First-principles data

| Compound | Symmetry | System | Functional | Calculated electronic band gap [eV] |
|---|---|---|---|---|
| Sc2SbS | R3m | - | PBEsol | 0.00 |
| Mn3Fe | - | (0001) film, about 12 Å thick ({0001} on the underlying hexagonal axes), with Ni for the outermost Fe | HSE06 | 0.00 |
| hexagonal Hf3Ir2RhAl3 | P-62m | (10-10) surface plane, d_slab = 6.2 Å | MS-PBEl | 0.00 |
| CaSnO3 (calcium metastannate) | - | thin film exposing the (110) face, ~12 Å thick, indexed on the ordered crystal's axes | HSE06 | 3.11 |
| monoclinic Ba4Ca3MgGe4 | Pm | - | HSE06 | 0.60 |
| monoclinic Pb2CdO2Cl2 | C2/m | nanosheet, 1L | TM | 3.29 |
| CoNiCu3 | - | thin film exposing the (11-20) face, thickness ≈ 7 Å, Pt substituted for the outermost Co | BLYP | 0.00 |
| orthorhombic Ba2MgBi2 | Cmc21 | (100) surface plane, d_slab = 9.9 Å | HSE06 | 0.80 |